First-principles data

r2SCAN on HSE06 geometries gives a nearest-neighbor V_{In}–P_{In} pair in cubic indium(III) phosphide in F-43m (charge 0, spin 1/2, about Cs symmetry, nucleus: P with 4 In at 2.56 to 2.58 Å, 4.07 Å from the atom with the most spin, mean of 2 alike) (remark: a lower, rearranged state exists; the isotropic part lacks core polarization) an isotropic hfcc a(³¹P) of 39.8 MHz and an axial hyperfine parameter b of phosphorus-31 (with A∥ = a + 2b) of 15.9 MHz.